Relaxed structures from a DFT study of these cases:
- Ti in place of one N atom in the top plane of the TiN(100) surface
- Ti in place of one N atom 2.1 Å below the TiN(100) surface
- Ti in place of one N atom 4.3 Å below the TiN(100) surface

They can include metastable forms, forms that only their symmetry keeps from distorting, and reference structures, such as a clean host or a free molecule. Many lattices were held, and may come from another functional. Learned potentials proposed many of the starting structures, and made any amorphous part.

A slab (47 N and 49 Ti atoms), relaxed in rev-vdW-DF2 with the first 32 atoms held:
96
Lattice="8.4645 0 0 0 8.4645 0 0 0 24.1" pbc="T T F"
N 0 0 5.5
Ti 2.116 0 5.5
N 4.232 0 5.5
Ti 6.348 0 5.5
Ti 0 2.116 5.5
N 2.116 2.116 5.5
Ti 4.232 2.116 5.5
N 6.348 2.116 5.5
N 0 4.232 5.5
Ti 2.116 4.232 5.5
N 4.232 4.232 5.5
Ti 6.348 4.232 5.5
Ti 0 6.348 5.5
N 2.116 6.348 5.5
Ti 4.232 6.348 5.5
N 6.348 6.348 5.5
Ti 0 0 7.616
N 2.116 0 7.616
Ti 4.232 0 7.616
N 6.348 0 7.616
N 0 2.116 7.616
Ti 2.116 2.116 7.616
N 4.232 2.116 7.616
Ti 6.348 2.116 7.616
Ti 0 4.232 7.616
N 2.116 4.232 7.616
Ti 4.232 4.232 7.616
N 6.348 4.232 7.616
N 0 6.348 7.616
Ti 2.116 6.348 7.616
N 4.232 6.348 7.616
Ti 6.348 6.348 7.616
N 0 -0.001 9.734
Ti 2.115 -0.001 9.721
Ti 6.349 -0.001 9.721
Ti 0 2.116 9.72
N 2.115 2.116 9.738
Ti 4.232 2.116 9.722
N 6.349 2.116 9.738
N 0 4.233 9.734
Ti 2.115 4.233 9.721
N 4.232 4.233 9.738
Ti 6.349 4.233 9.721
Ti 0 6.349 9.728
N 2.115 6.348 9.734
Ti 4.232 6.348 9.721
N 6.349 6.348 9.734
N 4.232 8.464 9.738
N 2.118 0.002 11.816
N 6.347 0.002 11.816
N 0 2.116 11.815
N 4.232 2.116 11.806
N 2.118 4.231 11.816
N 6.347 4.231 11.816
N 0 6.349 11.827
N 4.232 6.348 11.815
Ti 0 0.005 11.861
Ti 4.232 0.008 11.862
Ti 2.124 2.116 11.862
Ti 6.34 2.116 11.862
Ti 0 4.228 11.861
Ti 4.232 4.224 11.862
Ti 2.121 6.349 11.861
Ti 6.344 6.349 11.861
Ti 0 2.116 13.898
Ti 4.232 2.116 13.89
Ti 2.088 4.261 13.923
Ti 6.377 4.261 13.923
Ti 0 6.348 13.895
Ti 4.232 6.348 13.898
Ti 2.088 8.436 13.923
Ti 6.377 8.436 13.923
N 4.232 0.003 13.966
N 2.119 2.116 13.966
N 6.345 2.116 13.966
N 0 4.238 13.977
N 4.232 4.229 13.966
N 2.111 6.348 13.977
N 6.354 6.348 13.977
N 0 8.459 13.977
Ti 4.232 0.028 15.94
Ti 2.145 2.116 15.94
Ti 6.32 2.116 15.94
Ti 4.232 4.204 15.94
Ti 0 0.118 15.981
Ti 0 4.114 15.981
Ti 2.234 6.348 15.981
Ti 6.231 6.349 15.981
N 2.128 0.012 16.097
N 6.337 0.011 16.097
N 0 2.116 16.133
N 4.232 2.116 16.108
N 2.128 4.221 16.097
N 6.337 4.221 16.097
N 4.232 6.348 16.133
Ti 0.001 6.347 17.454

A slab (47 N and 49 Ti atoms), relaxed in rev-vdW-DF2 with the first 32 atoms held:
96
Lattice="8.4645 0 0 0 8.4645 0 0 0 24.1" pbc="T T F"
N 0 0 5.5
Ti 2.116 0 5.5
N 4.232 0 5.5
Ti 6.348 0 5.5
Ti 0 2.116 5.5
N 2.116 2.116 5.5
Ti 4.232 2.116 5.5
N 6.348 2.116 5.5
N 0 4.232 5.5
Ti 2.116 4.232 5.5
N 4.232 4.232 5.5
Ti 6.348 4.232 5.5
Ti 0 6.348 5.5
N 2.116 6.348 5.5
Ti 4.232 6.348 5.5
N 6.348 6.348 5.5
Ti 0 0 7.616
N 2.116 0 7.616
Ti 4.232 0 7.616
N 6.348 0 7.616
N 0 2.116 7.616
Ti 2.116 2.116 7.616
N 4.232 2.116 7.616
Ti 6.348 2.116 7.616
Ti 0 4.232 7.616
N 2.116 4.232 7.616
Ti 4.232 4.232 7.616
N 6.348 4.232 7.616
N 0 6.348 7.616
Ti 2.116 6.348 7.616
N 4.232 6.348 7.616
Ti 6.348 6.348 7.616
N 0.002 0.001 9.733
Ti 2.118 0.002 9.702
N 4.231 0 9.738
Ti 6.347 -0.001 9.719
Ti 0.002 2.114 9.723
N 2.116 2.114 9.738
Ti 4.23 2.113 9.726
N 6.348 2.116 9.738
N 0.001 4.232 9.734
Ti 2.115 4.231 9.719
N 4.232 4.232 9.738
Ti 6.349 4.233 9.72
N 6.348 6.349 9.734
Ti 0.002 6.351 9.744
N 2.117 6.35 9.733
Ti 4.23 6.35 9.723
N 2.116 0 11.826
N 6.347 0.002 11.82
N 4.233 2.117 11.811
N 8.464 2.115 11.815
N 2.118 4.231 11.82
N 6.347 4.231 11.812
N 0.001 6.349 11.825
N 4.231 6.347 11.815
Ti 4.234 0.013 11.864
Ti 2.129 2.118 11.864
Ti 6.335 2.118 11.863
Ti 4.234 4.219 11.863
Ti 8.462 4.233 11.864
Ti 2.115 6.348 11.858
Ti 6.349 6.346 11.864
Ti -0.001 8.463 11.858
Ti 0.018 2.105 13.899
Ti 4.214 2.098 13.898
Ti 2.092 4.259 13.923
Ti 6.377 4.261 13.912
Ti 0.012 6.36 13.858
Ti 4.221 6.366 13.899
Ti 6.375 8.44 13.923
N 0 0.002 13.972
N 4.23 0.006 13.974
N 2.122 2.113 13.974
N 6.341 2.119 13.96
N 0.001 4.228 13.972
N 4.236 4.225 13.96
N 2.118 6.348 13.972
N 6.344 6.35 13.972
Ti 2.085 8.433 13.995
Ti 6.313 2.147 15.933
Ti 4.263 4.197 15.933
Ti 4.292 0.037 15.982
Ti 8.383 0.144 16.005
Ti 2.153 2.175 15.982
Ti 8.452 4.111 15.95
Ti 2.26 6.266 16.005
Ti 6.227 6.336 15.95
N 4.245 2.129 16.112
N 8.438 2.142 16.086
N 2.102 4.239 16.147
N 6.382 4.265 16.133
N 4.258 6.322 16.086
N 2.089 8.437 16.082
N 6.355 8.451 16.147
Ti 1.908 8.256 17.911

A slab (47 N and 49 Ti atoms), relaxed in rev-vdW-DF2 with the first 32 atoms held:
96
Lattice="8.4645 0 0 0 8.4645 0 0 0 24.1" pbc="T T F"
N 0 0 5.5
Ti 2.116 0 5.5
N 4.232 0 5.5
Ti 6.348 0 5.5
Ti 0 2.116 5.5
N 2.116 2.116 5.5
Ti 4.232 2.116 5.5
N 6.348 2.116 5.5
N 0 4.232 5.5
Ti 2.116 4.232 5.5
N 4.232 4.232 5.5
Ti 6.348 4.232 5.5
Ti 0 6.348 5.5
N 2.116 6.348 5.5
Ti 4.232 6.348 5.5
N 6.348 6.348 5.5
Ti 0 0 7.616
N 2.116 0 7.616
Ti 4.232 0 7.616
N 6.348 0 7.616
N 0 2.116 7.616
Ti 2.116 2.116 7.616
N 4.232 2.116 7.616
Ti 6.348 2.116 7.616
Ti 0 4.232 7.616
N 2.116 4.232 7.616
Ti 4.232 4.232 7.616
N 6.348 4.232 7.616
N 0 6.348 7.616
Ti 2.116 6.348 7.616
N 4.232 6.348 7.616
Ti 6.348 6.348 7.616
N 2.121 6.353 9.616
N 4.237 0.005 9.736
Ti 2.103 0.055 9.694
Ti 4.231 2.121 9.731
Ti 8.455 2.12 9.744
Ti 2.104 4.214 9.745
Ti 6.352 4.223 9.744
Ti 4.287 6.335 9.695
Ti 8.446 6.336 9.744
Ti 6.353 8.464 9.731
N 2.111 2.13 9.755
N 6.343 2.111 9.755
N 4.23 4.226 9.752
N 8.462 4.23 9.756
N 6.363 6.343 9.755
N 8.458 8.462 9.752
Ti 2.252 6.486 11.547
N 2.103 0.019 11.813
N 4.22 2.1 11.843
N 4.251 6.335 11.813
N 6.332 8.452 11.843
Ti 2.095 2.084 11.882
Ti 6.335 2.103 11.891
N 8.446 2.099 11.853
Ti 4.212 4.204 11.899
N 6.331 4.214 11.853
Ti 8.432 4.199 11.878
N 2.111 4.281 11.925
N 0.049 6.343 11.925
Ti 6.316 6.326 11.882
Ti 8.436 8.445 11.898
Ti 4.229 8.461 11.882
Ti 1.55 5.779 13.564
N 8.373 0.019 14.039
N 2.08 1.911 14.044
Ti 4.214 2.027 13.97
N 6.315 2.083 14.016
Ti 8.434 2.073 13.98
N 4.252 4.139 14.04
Ti 6.306 4.201 13.98
N 0.02 4.252 14.029
Ti 4.126 6.277 13.962
N 6.144 6.312 14.043
Ti 2.045 8.357 13.963
N 4.165 8.397 14.002
Ti 6.26 8.445 13.969
Ti 2.247 3.864 14.128
Ti 8.097 6.479 14.126
Ti 6.299 2.066 16.005
Ti 4.191 4.155 16.048
Ti 8.438 4.205 16.003
Ti 4.148 8.379 15.994
Ti 8.388 8.422 16.048
Ti 2.052 2.001 16.065
Ti 2.038 6.269 16.124
Ti 6.234 6.284 16.065
N 4.197 2.025 16.177
N 8.405 2.062 16.186
N 6.295 4.172 16.186
N 4.149 6.273 16.195
N 2.042 8.38 16.195
N 6.258 8.428 16.176
N 2.08 4.113 16.26
N 8.346 6.312 16.259

A slab (47 N and 49 Ti atoms), relaxed in rev-vdW-DF2 with the first 32 atoms held:
96
Lattice="8.4645 0 0 0 8.4645 0 0 0 24.1" pbc="T T F"
N 0 0 5.5
Ti 2.116 0 5.5
N 4.232 0 5.5
Ti 6.348 0 5.5
Ti 0 2.116 5.5
N 2.116 2.116 5.5
Ti 4.232 2.116 5.5
N 6.348 2.116 5.5
N 0 4.232 5.5
Ti 2.116 4.232 5.5
N 4.232 4.232 5.5
Ti 6.348 4.232 5.5
Ti 0 6.348 5.5
N 2.116 6.348 5.5
Ti 4.232 6.348 5.5
N 6.348 6.348 5.5
Ti 0 0 7.616
N 2.116 0 7.616
Ti 4.232 0 7.616
N 6.348 0 7.616
N 0 2.116 7.616
Ti 2.116 2.116 7.616
N 4.232 2.116 7.616
Ti 6.348 2.116 7.616
Ti 0 4.232 7.616
N 2.116 4.232 7.616
Ti 4.232 4.232 7.616
N 6.348 4.232 7.616
N 0 6.348 7.616
Ti 2.116 6.348 7.616
N 4.232 6.348 7.616
Ti 6.348 6.348 7.616
N 0 0.001 9.737
N 4.231 0 9.741
Ti 6.347 0.003 9.725
N 2.116 2.113 9.735
Ti 4.235 2.114 9.723
N 6.348 2.117 9.735
Ti 8.462 2.118 9.725
N 0 4.233 9.741
Ti 2.116 4.234 9.739
N 4.234 4.231 9.737
Ti 6.35 4.23 9.723
Ti 0.004 6.347 9.734
N 2.116 6.348 9.724
Ti 4.231 6.349 9.739
N 6.352 6.348 9.735
Ti 2.117 8.46 9.734
N 6.349 0.005 11.811
N 4.234 2.113 11.813
N 8.46 2.116 11.811
N 2.119 4.23 11.822
N 6.352 4.231 11.813
N 4.235 6.347 11.822
N 0.006 6.351 11.85
Ti 2.115 6.35 11.783
N 2.114 8.459 11.849
Ti 2.116 2.107 11.855
Ti 6.346 2.119 11.856
Ti 0.022 4.255 11.877
Ti 4.215 4.251 11.867
Ti 6.358 6.349 11.855
Ti 0.023 8.443 11.87
Ti 4.21 8.444 11.877
N 8.448 0.017 13.936
Ti 0.004 2.128 13.904
Ti 4.212 2.099 13.911
Ti 2.118 4.173 13.901
Ti 6.367 4.253 13.911
Ti 4.293 6.347 13.901
Ti 6.337 8.461 13.904
Ti 2.099 0.032 13.972
N 2.108 2.106 13.982
N 6.339 2.126 13.964
N 0.003 4.242 13.971
N 4.247 4.219 13.953
N 6.36 6.357 13.982
Ti 8.433 6.367 13.972
N 4.223 8.462 13.971
Ti 8.326 0.14 15.943
Ti 6.302 2.163 15.94
Ti 0.017 4.222 15.945
Ti 4.253 4.212 15.929
Ti 2.241 6.224 15.909
Ti 4.243 8.448 15.945
Ti 2.13 2.145 15.975
Ti 6.32 6.335 15.975
N 6.301 0.028 16.105
N 4.218 2.106 16.122
N 8.437 2.164 16.105
N 2.14 4.191 16.088
N 6.359 4.247 16.122
N 4.275 6.326 16.088
N 0.061 6.412 16.247
N 2.053 8.404 16.247
Ti 1.107 7.359 17.685

A slab (47 N and 49 Ti atoms), relaxed in rev-vdW-DF2 with the first 32 atoms held:
96
Lattice="8.4645 0 0 0 8.4645 0 0 0 24.1" pbc="T T F"
N 0 0 5.5
Ti 2.116 0 5.5
N 4.232 0 5.5
Ti 6.348 0 5.5
Ti 0 2.116 5.5
N 2.116 2.116 5.5
Ti 4.232 2.116 5.5
N 6.348 2.116 5.5
N 0 4.232 5.5
Ti 2.116 4.232 5.5
N 4.232 4.232 5.5
Ti 6.348 4.232 5.5
Ti 0 6.348 5.5
N 2.116 6.348 5.5
Ti 4.232 6.348 5.5
N 6.348 6.348 5.5
Ti 0 0 7.616
N 2.116 0 7.616
Ti 4.232 0 7.616
N 6.348 0 7.616
N 0 2.116 7.616
Ti 2.116 2.116 7.616
N 4.232 2.116 7.616
Ti 6.348 2.116 7.616
Ti 0 4.232 7.616
N 2.116 4.232 7.616
Ti 4.232 4.232 7.616
N 6.348 4.232 7.616
N 0 6.348 7.616
Ti 2.116 6.348 7.616
N 4.232 6.348 7.616
Ti 6.348 6.348 7.616
Ti 4.401 2.283 9.508
N 6.376 2.109 9.74
Ti 8.431 2.098 9.741
Ti 2.081 4.221 9.749
Ti 6.365 4.249 9.741
N 4.226 4.26 9.739
Ti 4.213 6.314 9.741
Ti 8.451 6.335 9.748
Ti 2.057 8.405 9.709
Ti 6.338 8.429 9.749
N 4.215 0.038 9.845
N 2.153 2.099 9.845
N 8.455 4.218 9.771
N 2.098 6.327 9.771
N 6.334 6.339 9.771
N 8.443 8.447 9.771
Ti 3.559 1.448 11.37
N 2.118 0.003 11.89
Ti 6.286 2.057 11.919
N 8.275 2.079 11.875
Ti 4.172 4.171 11.919
N 6.276 4.161 11.868
Ti 8.358 4.24 11.927
N 2.021 4.251 11.896
N 4.194 6.159 11.875
Ti 6.356 6.243 11.927
Ti 2.07 6.295 11.939
N 8.438 6.323 11.869
N 6.366 8.371 11.896
Ti 8.41 8.419 11.939
Ti 1.729 2.283 12.109
Ti 4.398 8.078 12.107
N 6.252 2.042 14.045
N 4.158 4.137 14.045
Ti 6.247 4.132 13.99
Ti 2.064 4.2 14.039
Ti 8.43 6.314 13.992
Ti 2.082 8.431 14.003
Ti 6.315 8.414 14.039
Ti 4.154 2.039 14.073
Ti 8.335 2.044 14.059
N 2 2.089 14.119
N 8.378 4.192 14.062
Ti 4.159 6.22 14.059
N 2.061 6.308 14.052
N 6.307 6.264 14.062
N 4.203 8.35 14.118
N 8.423 8.41 14.052
Ti 6.285 2.051 16.047
Ti 4.166 4.17 16.047
Ti 8.386 4.188 16.033
Ti 2.044 6.285 16.037
Ti 6.302 6.271 16.033
Ti 8.4 8.394 16.037
Ti 2.026 2.072 16.075
Ti 4.187 8.376 16.075
N 4.159 2.045 16.205
N 8.39 2.059 16.217
N 2.044 4.174 16.23
N 6.282 4.167 16.199
N 4.174 6.275 16.217
N 8.401 6.286 16.196
N 2.049 8.398 16.21
N 6.289 8.393 16.229

A slab (47 N and 49 Ti atoms), relaxed in rev-vdW-DF2 with the first 32 atoms held:
96
Lattice="8.4645 0 0 0 8.4645 0 0 0 24.1" pbc="T T F"
N 0 0 5.5
Ti 2.116 0 5.5
N 4.232 0 5.5
Ti 6.348 0 5.5
Ti 0 2.116 5.5
N 2.116 2.116 5.5
Ti 4.232 2.116 5.5
N 6.348 2.116 5.5
N 0 4.232 5.5
Ti 2.116 4.232 5.5
N 4.232 4.232 5.5
Ti 6.348 4.232 5.5
Ti 0 6.348 5.5
N 2.116 6.348 5.5
Ti 4.232 6.348 5.5
N 6.348 6.348 5.5
Ti 0 0 7.616
N 2.116 0 7.616
Ti 4.232 0 7.616
N 6.348 0 7.616
N 0 2.116 7.616
Ti 2.116 2.116 7.616
N 4.232 2.116 7.616
Ti 6.348 2.116 7.616
Ti 0 4.232 7.616
N 2.116 4.232 7.616
Ti 4.232 4.232 7.616
N 6.348 4.232 7.616
N 0 6.348 7.616
Ti 2.116 6.348 7.616
N 4.232 6.348 7.616
Ti 6.348 6.348 7.616
Ti 2.121 0.006 9.743
Ti 6.389 0.001 9.704
N 2.085 2.139 9.693
Ti 4.233 2.117 9.725
Ti 8.407 2.124 9.688
Ti 2.118 4.272 9.705
Ti 4.241 6.29 9.687
Ti 0.01 6.359 9.723
N 4.255 8.433 9.688
N 0.018 0.011 9.751
N 6.326 2.111 9.757
N 4.227 4.209 9.757
Ti 6.333 4.217 9.753
N 8.45 4.249 9.75
N 6.365 6.334 9.75
N 2.127 6.366 9.751
Ti 1.815 2.296 11.685
Ti 4.409 8.16 11.676
N 2.092 4.293 11.845
N 0.037 6.387 11.846
N 6.409 8.44 11.843
Ti 0.016 0.022 11.899
N 2.216 0.1 11.851
Ti 6.367 2.129 11.919
N 8.35 2.149 11.856
Ti 4.245 4.247 11.919
N 6.346 4.23 11.876
Ti 8.431 4.301 11.909
N 4.263 6.231 11.857
Ti 6.417 6.316 11.909
Ti 2.137 6.364 11.899
Ti 3.732 1.598 12.472
N 0.035 0.047 14.012
Ti 2.143 0.029 13.996
N 4.282 0.122 13.994
Ti 6.383 0.071 13.983
Ti 0.048 2.154 14.004
N 2.236 2.168 13.988
N 0.051 4.285 14.025
Ti 2.184 4.271 13.985
Ti 6.39 4.277 14.005
Ti 0.054 6.406 13.966
N 2.161 6.387 14.013
Ti 4.269 6.396 14.004
N 6.399 6.402 14.025
N 6.444 2.176 14.107
N 4.289 4.331 14.105
Ti 4.423 2.317 14.402
Ti 0.064 0.047 16.003
Ti 0.069 4.299 16.006
Ti 2.161 6.414 16.003
Ti 6.413 6.421 16.006
Ti 4.279 0.066 16.059
Ti 2.178 2.166 16.057
Ti 6.463 2.17 16.124
Ti 4.284 4.348 16.125
N 6.417 0.047 16.191
N 2.171 0.057 16.183
N 0.077 2.173 16.191
N 2.161 4.303 16.192
N 6.434 4.32 16.222
N 0.057 6.408 16.157
N 4.286 6.428 16.19
N 4.297 2.183 16.426
